First-principles data

Crystal & Symmetry & System & Functional & Remark & Result \\
\hline
AlN & - & Co_Al center, charge +1, 5 unpaired electrons, no free-carrier scattering, 1e20 defects/cm³, averaged over directions & HSE06 (partly with r2SCAN force constants) + T-matrix and Boltzmann transport & the same calculation in r2SCAN missed its lab check on dopants that give free carriers; leaves out scattering by the defect's spin or reorientation & lattice thermal conductivity at 300 K with defect scattering from the mass difference only 217 W/m-K \\
monoclinic HfO₂ & P2₁/c, #14 & Fᵢ center, charge -1, no free-carrier scattering, 1e20 defects/cm³, averaged over directions & HSE06 (partly with r2SCAN force constants) + T-matrix and Boltzmann transport & the same calculation in r2SCAN missed its lab check on dopants that give free carriers; the defect's scattering is probably a little low; the host's anharmonic force constants fit less well than usual & phonon thermal conductivity at 300 K with mean free paths limited to 20 nm by boundary scattering 4.69 W/m-K; phonon thermal conductivity at 300 K with mean free paths limited to 100 nm by boundary scattering 6.90 W/m-K; phonon thermal conductivity at 300 K with mean free paths limited to 1000 nm by boundary scattering 9.43 W/m-K \\
4H-SiC & P6₃mc, #186 & K_C center, 4H polytype, hexagonal (h) C site, charge +1, 2 unpaired electrons, no free-carrier scattering, averaged over directions & PBEsol (partly with r2SCAN force constants) + T-matrix and Boltzmann transport & the same calculation in r2SCAN missed its lab check on dopants that give free carriers; the defect's scattering is probably a little low; leaves out scattering by the defect's spin or reorientation; rough, as it's largely extrapolated to long waves; from a small supercell, whose images affect the defect strongly; sensitive to a small gap between the defect's levels & lattice thermal conductivity at 300 K for a defect concentration of 1 × 10²¹ cm⁻³ 47.5 W/m-K \\
InN & - & Si_In center, charge +1, no free-carrier scattering, 1e20 defects/cm³ & HSE06 (partly with r2SCAN force constants) + T-matrix and Boltzmann transport & the same calculation in r2SCAN missed its lab check on dopants that give free carriers; the defect's scattering is probably a little low & phonon thermal conductivity normal to the c-axis at 300 K 65.5 W/m-K; lattice contribution to the thermal conductivity in the c direction at 300 K 69.0 W/m-K \\
ZnInGaO4 & R3m & Gd on Zn's site, ordered model, charge +1, no free-carrier scattering, 1e20 defects/cm³, averaged over directions & PBEsol (partly with r2SCAN force constants) + T-matrix and Boltzmann transport & the same calculation in r2SCAN missed its lab check on dopants that give free carriers; the defect's scattering is probably a little low; the real, disordered material conducts heat much less well & phonon thermal conductivity at 300 K with mean free paths limited to 20 nm by boundary scattering 4.63 W/m-K; phonon thermal conductivity at 300 K with mean free paths limited to 100 nm by boundary scattering 7.17 W/m-K; phonon thermal conductivity at 300 K with mean free paths limited to 1000 nm by boundary scattering 10.8 W/m-K \\
beta-Si₃N₄ & - & Naᵢ center, charge +1, no free-carrier scattering, averaged over directions & PBEsol (partly with r2SCAN force constants) + T-matrix and Boltzmann transport & the same calculation in r2SCAN missed its lab check on dopants that give free carriers; the defect's scattering is probably a little low; this method makes the pure crystal's conductivity far too high; rough, as an atom is too loosely held to be harmonic & κ_lat(300 K) at a defect concentration of 1×10¹⁷ cm⁻³ 163 W/m-K; kL (300 K, defect conc. 1e18 cm⁻³) 162 W/m-K; κL at 300 K with 1 × 10¹⁹ defects/cm³ 156 W/m-K; kph (300 K, defect conc. 1e20 cm⁻³) 122 W/m-K; lattice thermal conductivity at 300 K for a defect concentration of 1 × 10²¹ cm⁻³ 55.8 W/m-K \\
alpha-Ga2O3 & R-3c & C on O's site, charge -1, 1 unpaired electron, no free-carrier scattering, 1e20 defects/cm³, averaged over directions & PBEsol (partly with r2SCAN force constants) + T-matrix and Boltzmann transport & the same calculation in r2SCAN missed its lab check on dopants that give free carriers; leaves out scattering by the defect's spin or reorientation; the change in the bonds probably reaches beyond the atoms calculated & lattice thermal conductivity at 300 K with defect scattering from the mass difference only 15.2 W/m-K \\
rutile SnO2 & P42/mnm & interstitial Mg, charge +2, no free-carrier scattering, 1e20 defects/cm³, averaged over directions & PBEsol (partly with r2SCAN force constants) + T-matrix and Boltzmann transport & the same calculation in r2SCAN missed its lab check on dopants that give free carriers; the defect's scattering is probably a little low & phonon thermal conductivity at 300 K with mean free paths limited to 20 nm by boundary scattering 8.44 W/m-K; phonon thermal conductivity at 300 K with mean free paths limited to 100 nm by boundary scattering 14.1 W/m-K; phonon thermal conductivity at 300 K with mean free paths limited to 1000 nm by boundary scattering 21.0 W/m-K \\
GaSb & - & Mn_Ga center, charge -1, 5 unpaired electrons, no free-carrier scattering, 1e20 defects/cm³ & PBEsol (partly with r2SCAN force constants) + T-matrix and Boltzmann transport & the same calculation in r2SCAN missed its lab check on dopants that give free carriers; the defect's scattering is probably a little low; leaves out scattering by the defect's spin or reorientation; the host's gap nearly or wholly closes in this functional & phonon thermal conductivity at 300 K with mean free paths limited to 20 nm by boundary scattering 3.40 W/m-K; phonon thermal conductivity at 300 K with mean free paths limited to 100 nm by boundary scattering 6.52 W/m-K; phonon thermal conductivity at 300 K with mean free paths limited to 1000 nm by boundary scattering 11.4 W/m-K \\
bixbyite In2O3 & Ia-3 & As on O's site, charge +3, As relaxed off the site, like an interstitial beside a vacancy, no free-carrier scattering, 1e20 defects/cm³ & HSE06 (partly with r2SCAN force constants) + T-matrix and Boltzmann transport & the same calculation in r2SCAN missed its lab check on dopants that give free carriers; the defect's scattering is probably a little low & phonon thermal conductivity at 300 K with mean free paths limited to 20 nm by boundary scattering 2.75 W/m-K; phonon thermal conductivity at 300 K with mean free paths limited to 100 nm by boundary scattering 3.71 W/m-K; phonon thermal conductivity at 300 K with mean free paths limited to 1000 nm by boundary scattering 5.48 W/m-K \\
Si & - & S_Si center, neutral, 1e20 defects/cm³ & PBEsol (partly with r2SCAN force constants) + T-matrix and Boltzmann transport & the same calculation in r2SCAN missed its lab check; rough, as its electronic state depends on the k-points; the force constants are rough; sensitive to a small gap between the defect's levels & phonon thermal conductivity at 300 K with mean free paths limited to 20 nm by boundary scattering 11.2 W/m-K; phonon thermal conductivity at 300 K with mean free paths limited to 100 nm by boundary scattering 19.3 W/m-K; phonon thermal conductivity at 300 K with mean free paths limited to 1000 nm by boundary scattering 28.2 W/m-K \\
zinc-blende GeSi & F-43m & Ag on Ge's site, ordered model, charge -1, no free-carrier scattering, 1e20 defects/cm³ & r2SCAN + T-matrix and Boltzmann transport & this method missed its lab check on dopants that give free carriers; rough, as its electronic state depends on the k-points; the real, disordered material conducts heat much less well; sensitive to a small gap between the defect's levels & lattice thermal conductivity at 300 K with defect scattering from the mass difference only 93.6 W/m-K; κ_lat at 300 K with the defect modeled as a pure force-constant perturbation 32.8 W/m-K \\
GaN & - & Ni_Ga center, charge -1, 2 unpaired electrons, no free-carrier scattering, 1e20 defects/cm³, averaged over directions & HSE06 (partly with r2SCAN force constants) + T-matrix and Boltzmann transport & the same calculation in r2SCAN missed its lab check on dopants that give free carriers; leaves out scattering by the defect's spin or reorientation; from a small supercell, whose images affect the defect strongly & lattice thermal conductivity at 300 K with defect scattering from the mass difference only 227 W/m-K \\
cubic BAs & F4̄3m, #216 & Y_B center, charge +2, Y relaxed off the site, no free-carrier scattering & r2SCAN + T-matrix and Boltzmann transport & this method missed its lab check on dopants that give free carriers; rough, as its electronic state depends on the k-points; sensitive to a small gap between the defect's levels & κ_lat(300 K) at a defect concentration of 1×10¹⁷ cm⁻³ 1400 W/m-K; kL (300 K, defect conc. 1e18 cm⁻³) 1040 W/m-K; κL at 300 K with 1 × 10¹⁹ defects/cm³ 353 W/m-K; kph (300 K, defect conc. 1e20 cm⁻³) 81.7 W/m-K \\
zinc-blende BP & F-43m & Na on B's site, charge +1, 1 unpaired electron, Na relaxed off the site, no free-carrier scattering, 1e20 defects/cm³ & r2SCAN + T-matrix and Boltzmann transport & this method missed its lab check on dopants that give free carriers; leaves out scattering by the defect's spin or reorientation; rough, as its spin state depends on the k-points; rough, as an atom is too loosely held to be harmonic; its structure depends on the supercell's size & phonon thermal conductivity at 300 K with mean free paths limited to 20 nm by boundary scattering 25.0 W/m-K; phonon thermal conductivity at 300 K with mean free paths limited to 100 nm by boundary scattering 52.4 W/m-K; phonon thermal conductivity at 300 K with mean free paths limited to 1000 nm by boundary scattering 84.9 W/m-K \\
AlSb & - & Mgᵢ center, charge +2, no free-carrier scattering & r2SCAN + T-matrix and Boltzmann transport & this method missed its lab check on dopants that give free carriers; the defect's scattering is probably a little low & κ_lat(300 K) at a defect concentration of 1×10¹⁷ cm⁻³ 62.7 W/m-K; kL (300 K, defect conc. 1e18 cm⁻³) 62.0 W/m-K; κL at 300 K with 1 × 10¹⁹ defects/cm³ 56.5 W/m-K; kph (300 K, defect conc. 1e20 cm⁻³) 36.8 W/m-K; lattice thermal conductivity at 300 K for a defect concentration of 1 × 10²¹ cm⁻³ 16.6 W/m-K \\
MgO & - & Pd_Mg center, neutral, 2 unpaired electrons & r2SCAN + T-matrix and Boltzmann transport & this method missed its lab check; leaves out scattering by the defect's spin or reorientation & κ_lat(300 K) at a defect concentration of 1×10¹⁷ cm⁻³ 53.7 W/m-K; kL (300 K, defect conc. 1e18 cm⁻³) 53.5 W/m-K; κL at 300 K with 1 × 10¹⁹ defects/cm³ 51.3 W/m-K; kph (300 K, defect conc. 1e20 cm⁻³) 40.9 W/m-K; lattice thermal conductivity at 300 K for a defect concentration of 1 × 10²¹ cm⁻³ 19.8 W/m-K \\
diamond (C) & - & Se_C center, charge +1, 1 unpaired electron, no free-carrier scattering & r2SCAN + T-matrix and Boltzmann transport & this method missed its lab check on dopants that give free carriers; leaves out scattering by the defect's spin or reorientation & κ_lat(300 K) at a defect concentration of 1×10¹⁷ cm⁻³ 2300 W/m-K; kL (300 K, defect conc. 1e18 cm⁻³) 2040 W/m-K; κL at 300 K with 1 × 10¹⁹ defects/cm³ 1210 W/m-K; kph (300 K, defect conc. 1e20 cm⁻³) 376 W/m-K \\
ZnSe & - & Ga_Zn center, charge +1, no free-carrier scattering, 1e20 defects/cm³ & r2SCAN + T-matrix and Boltzmann transport & this method missed its lab check on dopants that give free carriers; the defect's scattering is probably a little low & κ_lat at 300 K with the defect modeled as a pure force-constant perturbation 17.0 W/m-K \\
wurtzite ZnO & P63mc & interstitial Na, charge +1, no free-carrier scattering, 1e20 defects/cm³ & PBEsol (partly with r2SCAN force constants) + T-matrix and Boltzmann transport & the same calculation in r2SCAN missed its lab check on dopants that give free carriers; the defect's scattering is probably a little low & phonon thermal conductivity normal to the c-axis at 300 K 31.6 W/m-K; lattice contribution to the thermal conductivity in the c direction at 300 K 35.2 W/m-K \\
InAs & - & Mo_In center, charge +1, 2 unpaired electrons, no free-carrier scattering, 1e20 defects/cm³ & r2SCAN + T-matrix and Boltzmann transport & this method missed its lab check on dopants that give free carriers; the defect's scattering is probably a little low; leaves out scattering by the defect's spin or reorientation; the host's gap nearly or wholly closes in this functional & phonon thermal conductivity at 300 K with mean free paths limited to 20 nm by boundary scattering 2.90 W/m-K; phonon thermal conductivity at 300 K with mean free paths limited to 100 nm by boundary scattering 6.15 W/m-K; phonon thermal conductivity at 300 K with mean free paths limited to 1000 nm by boundary scattering 12.2 W/m-K \\
ZnTe & - & Mg_Zn center, neutral, 1e20 defects/cm³ & PBEsol (partly with r2SCAN force constants) + T-matrix and Boltzmann transport & the same calculation in r2SCAN missed its lab check; the change in the bonds probably reaches beyond the atoms calculated & lattice thermal conductivity at 300 K with defect scattering from the mass difference only 20.5 W/m-K; κ_lat at 300 K with the defect modeled as a pure force-constant perturbation 17.7 W/m-K \\